When Ba2GeSbAs (space group P21/m, No. 11) is calculated with r2SCAN+rVV10, the formation energy is -1.0 eV per atom.
We ran r²SCAN on Ni6GaAs (space group P4/mmm, No. 123) and found that its states at the Fermi level is 0.56 per eV per atom.